Computed values

Within HSE06 on r2SCAN geometries, an O vacancy (charge +1; the missing O was bonded to 3 In and 1 Ga; nearest metals In at 2.0 Å, In at 2.1 Å, In at 2.4 Å, Ga at 2.4 Å and Ga at 2.9 Å) in InGaZnO4 with an amorphous structure (remark: not checked against measurements; a learned potential made the glass; this form is never the stable one in HSE06) is found to have a standard deviation of the complete electron paramagnetic resonance line shape from hyperfine coupling to indium, gallium and hydrogen nuclei of 474.1 mT, a residual In, Ga and H hyperfine-induced ESR width without the dominant nucleus (SD of the full spectrum about its centre) of 42.5 mT and a participation ratio P of the spin distribution (~170-atom cell, whole cell = 1) of 0.034.
An O vacancy (charge +1; the missing O was bonded to 2 Ga and 1 Zn; nearest metals Ga at 1.7 Å, Ga at 1.7 Å, Zn at 2.6 Å, Ga at 3.3 Å and Zn at 3.5 Å) in amorphous multicomponent oxide with In, Ga and Zn cations in a mole ratio of 1:3:2 was studied in HSE06 on r2SCAN geometries (remark: not checked against measurements; a learned potential made the glass; this form is never the stable one in HSE06), where its standard deviation of the complete electron paramagnetic resonance line shape from hyperfine coupling to indium, gallium and hydrogen nuclei equals 84.0 mT, its residual In, Ga and H hyperfine-induced ESR width without the dominant nucleus (SD of the full spectrum about its centre) equals 17.0 mT and its participation ratio P of the spin distribution (~170-atom cell, whole cell = 1) equals 0.032.
An O vacancy (charge +1; the missing O was bonded to 3 Ga; nearest metals Ga at 1.9 Å, Ga at 2.3 Å, Ga at 2.5 Å, Ga at 2.7 Å and Ga at 2.9 Å) in Ga2O3 with an amorphous structure was studied in LAK on r2SCAN geometries (remark: not checked against measurements; a learned potential made the glass; the structure isn't a minimum in HSE06; this form is never the stable one in HSE06), where its standard deviation of the complete electron paramagnetic resonance line shape from hyperfine coupling to indium, gallium and hydrogen nuclei equals 119.8 mT, its residual In, Ga and H hyperfine-induced ESR width without the dominant nucleus (SD of the full spectrum about its centre) equals 6.1 mT and its participation ratio P of the spin distribution (~180-atom cell, whole cell = 1) equals 0.027.